Calculated properties

compound	theory	remark	result
single W adatom on the Ta(110) surface whose outermost layer is one-quarter In	transition-state theory on RPBE with r²SCAN+rVV10's prefactor	not checked against measurements; the added element's arrangement is assumed; the prefactor is assumed, and may be tenfold off	rate constant kex(25 °C) per path for exchange with a surface atom 0.0073 s⁻¹; rate constant kex(100 °C) per path for exchange with a surface atom 6.1 s⁻¹; rate constant kex(250 °C) per path for exchange with a surface atom 13000 s⁻¹; rate constant kex(400 °C) per path for exchange with a surface atom 930000 s⁻¹
single Cu adatom on a pseudomorphic Cu monolayer on Mo(110)	transition-state theory on r²SCAN+rVV10	not checked against measurements; it's partly embedded in the top layer; the added element's arrangement is assumed; the prefactor is assumed, and may be tenfold off	rate constant kex(25 °C) per path for exchange with a surface atom 5.1e+10 s⁻¹; rate constant kex(100 °C) per path for exchange with a surface atom 1.3e+11 s⁻¹
single Ni adatom on a pseudomorphic Ni monolayer on Cu(100)	transition-state theory on RPBE with PBEsol's prefactor	not checked against measurements; the added element's arrangement is assumed; the prefactor is assumed, and may be tenfold off	rate constant kex(25 °C) per path for exchange with a surface atom 1.5e+06 s⁻¹; rate constant kex(100 °C) per path for exchange with a surface atom 3e+07 s⁻¹; rate constant kex(250 °C) per path for exchange with a surface atom 9.1e+08 s⁻¹; rate constant kex(400 °C) per path for exchange with a surface atom 6e+09 s⁻¹
a single Ru adatom on Rh(100)	transition-state theory on RPBE with r²SCAN+rVV10's prefactor	the same calculation in r2SCAN+rVV10 missed its lab check on barriers; functionals disagree on its spin; the prefactor is assumed, and may be tenfold off	rate constant kex(25 °C) per path for exchange with a surface atom 0.00074 s⁻¹; rate constant kex(100 °C) per path for exchange with a surface atom 0.99 s⁻¹; rate constant kex(250 °C) per path for exchange with a surface atom 3600 s⁻¹; rate constant kex(400 °C) per path for exchange with a surface atom 340000 s⁻¹
isolated W adatom on W(110) with 0.25 ML of Ni substituted into the surface layer	transition-state theory on r²SCAN+rVV10	not checked against measurements; the added element's arrangement is assumed; the prefactor is assumed, and may be tenfold off	rate constant kex(25 °C) per path for exchange with a surface atom 6.5e-16 s⁻¹; rate constant kex(100 °C) per path for exchange with a surface atom 2.3e-10 s⁻¹; rate constant kex(250 °C) per path for exchange with a surface atom 0.00049 s⁻¹; rate constant kex(400 °C) per path for exchange with a surface atom 1.6 s⁻¹
single Mo adatom on the Ru(0001) surface whose outermost layer is one-quarter Sn	transition-state theory on r²SCAN+rVV10 with PBEsol's prefactor	not checked against measurements; the slab's magnetism may be an artefact; the added element's arrangement is assumed; the prefactor is assumed, and may be tenfold off	rate constant kex(25 °C) per path for exchange with a surface atom 6.5e-20 s⁻¹; rate constant kex(100 °C) per path for exchange with a surface atom 1.5e-13 s⁻¹; rate constant kex(250 °C) per path for exchange with a surface atom 2.7e-06 s⁻¹; rate constant kex(400 °C) per path for exchange with a surface atom 0.029 s⁻¹
single Ru adatom on the Co(0001) surface whose outermost layer is one-quarter Ta	transition-state theory on RPBE	not checked against measurements; the added element's arrangement is assumed; the prefactor is assumed, and may be tenfold off	rate constant kex(25 °C) per path for exchange with a surface atom 3e-05 s⁻¹; rate constant kex(100 °C) per path for exchange with a surface atom 0.073 s⁻¹; rate constant kex(250 °C) per path for exchange with a surface atom 520 s⁻¹; rate constant kex(400 °C) per path for exchange with a surface atom 71000 s⁻¹